At the HISS level, Au_i in monoclinic HfO2 (N↑ − N↓ equivalent to 1 μB at q = 0 and 0 μB at q = -1) (remark: one charge is never the lowest (negative U); such values missed their lab check) shows a vertical emission energy if radiative (electron capture at charge 0) of 1.03 eV and a vertical photoionization energy (electron release from charge -1) of 4.05 eV.

According to r2SCAN with spin–orbit coupling + a Boltzmann size-effect model, D022 NbAl3 (D0_22 phase, single-crystalline, specularity parameter p = 0, average over crystal orientations) (remark: not checked against measurements; its bulk resistivity comes from a calculation that missed its lab check) has a thin-film resistivity at 295 K (5 nm thick) of 106 μΩ cm, a thin-film resistivity at 295 K (10 nm thick) of 70.3 μΩ cm, a thin-film resistivity at 295 K (20 nm thick) of 49.8 μΩ cm and a thin-film resistivity at 295 K (50 nm thick) of 35.6 μΩ cm.

At the r2SCAN on HSE06 geometries level, Co_i in 4H-SiC (4H polytype, charge +1, spin 1, about C3v symmetry, nucleus: C with 4 Si at 1.88 to 1.90 Å, 5.01 Å from the atom with the most spin, mean of 6 alike) shows a net spin on the atom (in its Voronoi cell) of 0.003 electrons.

At the LAK level, ε-InAu3 (r²SCAN meta-GGA geometry, axes labelled b, c, a from longest to shortest) shows a ballistic conductance per area (across the (001) plane) of 0.736 ×10¹⁵ S/m², a ballistic conductance per area (across the (100) plane) of 0.831 ×10¹⁵ S/m², a ballistic conductance per area (across the (010) plane) of 0.817 ×10¹⁵ S/m², a ballistic conductance per area (across the (110) plane) of 0.842 ×10¹⁵ S/m², a ballistic conductance per area (across the (101) plane) of 0.812 ×10¹⁵ S/m² and a ballistic conductance per area (across the (011) plane) of 0.783 ×10¹⁵ S/m².

At the DFT (r2SCAN) level, the shifted (110) APB in cubic CdS in F-43m, no. 216 (after in-plane rigid-body translation from the ideal configuration) (remark: not checked against measurements) shows a fault energy of 352 mJ/m².

According to ωB97M-V//ωB97X-D3(BJ), gaseous Ru(OAc)2⁻ (anion of: bis(acetato)ruthenium) has a ground-state spin multiplicity of 2.

At the r2SCAN + Landauer transport level, Al solute at the bcc Mo Σ13 (431)[-111] STGB (on Mo sites, solute coverage 0.99 atoms/nm²) (remark: this method missed its lab check on pure metals' clean boundaries; may not be converged) shows a specific resistance added to the clean boundary's of 0.077 fΩ m², a specific resistance of 0.887 fΩ m², a mean electron reflection probability of 51.2 % and a Landauer conductance per area of 0.5775 ×10¹⁵ S/m².

According to DFT (r2SCAN), an In atom (bonded to 5 O; 3.74 Å from the defect) at an O vacancy holding two H (charge 0; as two H on metals; the missing O was bonded to 2 In and 2 Zn; nearest metals In at 2.1 Å, Zn at 2.2 Å, Zn at 2.3 Å, In at 2.3 Å and Zn at 3.3 Å) in non-crystalline In-Zn oxide of metal composition In:Zn = 2:1 (remark: such values missed their lab check, which had only other elements; a learned potential made the glass) has a quadrupole coupling C_Q of ¹¹⁵In of 202 MHz and a field-gradient asymmetry η of 0.54.

According to r2SCAN+rVV10, one CO molecule in OSG (SiCOH) with one methyl group per three Si atoms (modeled as Si30C10O55H30) (solute at rest in its lowest-energy site in one amorphous cell, centred 3.03 Å from the nearest atom of the solute-free host, minimum solute–host separation r(C–H) = 2.91 Å) (remark: the glass is a bond-switching model) has a harmonic wavenumber of the guest with the glass held still (highest mode) of 2190 cm-1, a harmonic wavenumber of the guest with the glass held still (2nd highest mode) of 100 cm-1, a harmonic wavenumber of the guest with the glass held still (3rd highest mode) of 90 cm-1, a harmonic wavenumber of the guest with the glass held still (4th highest mode) of 70 cm-1 and a harmonic wavenumber of the guest with the glass held still (5th highest mode) of 60 cm-1.

According to PBEsol + non-self-consistent spin-orbit coupling on rescaled r2SCAN geometries, a free-standing 0.8 nm diameter [110] nanowire of IrAl in Pm-3m (16 atoms per repeat, as Al8Ir8, 300 K, current along the wire) (remark: not checked against measurements) has a ballistic conductance of 3.70 G₀, a ballistic conductance per cross-sectional area of 0.566 ×10¹⁵ S/m², a ratio to the bulk's ballistic conductance per area of 1.85 and a ratio to the bulk's conductivity (at the same constant relaxation time) of 1.09.

At the DFT (r2SCAN) level, an In atom (bonded to 6 O; to 5 O without the defect; 3.95 Å from the defect) at an O vacancy holding one H (charge +1; as H on metal; the missing O was bonded to 4 In; nearest metals In at 2.2 Å, In at 2.3 Å, In at 2.5 Å, In at 2.7 Å and Zn at 2.9 Å) in non-crystalline In-Zn oxide of metal composition In:Zn = 5:1 (remark: such values missed their lab check, which had only other elements; a learned potential made the glass) shows a quadrupole coupling C_Q of ¹¹⁵In of 252 MHz and a field-gradient asymmetry η of 0.20.

At the r2SCAN+rVV10 level, wz-AlN:Ca,Si with 8.33% Ca and 8.33% Si as percentages of all cation sites ((0001) film, -3% biaxial strain, one Al40Ca4Si4N48 SQS) (remark: not checked against measurements) shows a longitudinal sound speed along c at open circuit of 11.10 km/s.

According to RPBE//r2SCAN+rVV10, the reaction La(NMe2)2* + F* + HNMe2(g) → La(NMe2)3* + HF(g) at a top La atom (originally bonded to 9 F) on LaF3 surface with (0001) orientation (lateral cell area of 1.33 nm²) (remark: not checked against measurements; a state may be metastable) has a reaction energy of the ligand's uptake of 2.91 eV.

According to r2SCAN+rVV10, HfO2 with tungsten on 12.5% of its cation sites and charge-compensating vacancies on 6.25% of its cation sites, in the polar orthorhombic Pca2_1 phase (no applied stress, one quasirandom Hf26W4O64 supercell, single-domain homogeneous reversal by way of the T phase (P4_2/nmc)) (remark: not checked against measurements; the tetragonal structure is distorted) has a switching barrier of 99.7 meV per formula unit, an energy of the reversed state relative to the start, with the dopants left in place of 47.3 meV per formula unit and a spontaneous polarization (half the charge switched along c) of 52.1 μC/cm².

At the transition-state theory on rev-vdW-DF2//r2SCAN+rVV10 level, the reaction MoO2Cl2 → MoO2Cl* + Cl* at a full inhibitor layer of bis(dimethylamino)dimethylsilane (bound by SiMe2(NMe2)2 → SiC4H12N* + C2H6N*; 1.1 per nm²) on pristine TiN(100) (in-plane cell area 1.78 nm², pressure of the gas 10 Pa) (remark: not checked against measurements; from a constrained structure, not a true saddle; with estimated vibrations) shows a Arrhenius activation energy of the reaction from the adsorbed state (400 °C) of 0.49 eV, a log10 of the rate constant of the reaction from the adsorbed state in s⁻¹ (400 °C) of 9.6, a log10 of the reverse rate constant in s⁻¹ (400 °C) of 9.2 and a log10 of the forward rate per site in s⁻¹, ignoring the reverse reaction (400 °C) of 4.2.

At the B2GP-PLYP-D3(BJ)//ωB97X-D3(BJ) level, the gas-phase dissociative electron attachment e⁻ + BH2(OH) → BH(OH)⁻ + H (remark: not checked against measurements) shows a thermochemical threshold energy at 0 K of 4.40 eV.

At the r2SCAN-D4//PBE0-D3(BJ) level, the gas-phase reaction TaMe5 + HF → TaMe4F + CH4 (remark: not checked against measurements; the reactants first form a complex; the barrier from the reactants' complex may be much higher) shows an activation enthalpy at 298 K (one step, from separated reactants) of -19.8 kJ/mol.

According to r2SCAN+rVV10, the band of the twist of SiH2 bonded to I and O (one mode per cell) at the reacting site after the step O-H* + SiH2I2 → O-SiH2I* + HI on amorphous SiO2 surface carrying 4.1 × 10¹⁴ OH/cm² (lateral cell size 1.5 nm²) (remark: such values missed their lab check in r2SCAN+rVV10; one small patch, and a learned potential made the glass; the product may have lower forms) has a harmonic wavenumber of 745 cm-1 and a harmonic wavenumber with D in place of H of 552 cm-1.

According to hybrid DFT (HSE06), As_S defect in a free-standing 2H-MoS2 monolayer has a most stable charge with Fermi level in mid gap of -1 e, a highest stable charge of 0.00 e and a lowest stable charge of -1 e.

At the DFT (r2SCAN) level, zinc blende GaN with La on 33.3% of the cation sites (stress-free, one quasi-random Ga32La16N48 cell) (remark: not checked against measurements; sensitive to the k-mesh or electronic state) shows an energy relative to the wurtzite phase of 40.6 meV per formula unit.

At the r2SCAN with semicore states level, the 24 In atoms in non-crystalline InGaZnO4 (quenched sample no. 6, free of defects) (remark: such values missed their lab check, which had only other elements; a learned potential made the glass) shows a mean size of the quadrupole coupling C_Q of ¹¹⁵In (over all) of 208 MHz, a mean size of the quadrupole coupling C_Q of ¹¹⁵In (over the 7 bonded to 5 O) of 234 MHz and a mean size of the quadrupole coupling C_Q of ¹¹⁵In (over the 16 bonded to 6 O) of 189 MHz.

According to r2SCAN-D4//ωB97X-D3(BJ), gaseous SnH3(SiH3) (name: trihydrido(silyl)tin) (remark: not checked against measurements; the ion is at best metastable) has an adiabatic electron affinity of 0.16 eV and an anion vertical detachment energy of 1.29 eV.

According to r2SCAN+rVV10, the 180° ferroelectric domain wall parallel to (100) in the polar orthorhombic (Pca2_1) phase of Hf0.5Zr0.5O2 (with the tetragonal pattern kept and the polar layers in register, cations ordered in planes that alternate along b) (remark: not checked against measurements) has a wall energy of 246.7 mJ/m², a barrier for the whole wall to move one step (with oxygen staying in its cation tetrahedron) of 90.9 mJ/m², a change in polarization across the wall (with oxygen staying in its cation tetrahedron) of 108.1 μC/cm² and an expansion across the wall of 2 pm.

At the RPBE//PBE0-D3(BJ) level, the gas-phase reaction Al(CH3CH(CH2)CH3)2(iPr-amd) → AlH(CH3CH(CH2)CH3)(iPr-amd) + CH3C(CH2)CH3 (iPr-amd: N,N'-diisopropylacetamidinate) (remark: the same calculation in ωB97M-V missed its lab check on main-group barriers) shows an activation enthalpy at 298 K (one step) of 174.7 kJ/mol.